First-principles data

Crystal & Case & Functional & Remark & Result \\
\hline
V_O + 2 H near the a-La$_2$O$_3$/a-SiO$_2$ interface & depth in a-SiO$_2$ = 6.0 Å, relative to interface 1 & HISS & one site in one model; the passivant doesn't stay bonded at the defect; includes a wider rearrangement of the stack; an unsure charge correction; the same calculation in HSE06 missed its lab check & Fermi level above the amorphous La$_2$O$_3$ VBM at which charge states +4 and 0 have equal formation energy 1.25 eV \\
oxygen vacancy near the a-La$_2$O$_3$/a-HfO$_2$ interface & distance to interface 2 = 2.2 Å, in a-HfO$_2$, Hf coordination number 4 & r2SCAN & one site in one model; a metastable level in HSE06; the same calculation in HSE06 missed its lab check & Fermi level above the amorphous La$_2$O$_3$ VBM at which charge states +1 and 0 have equal formation energy 2.58 eV \\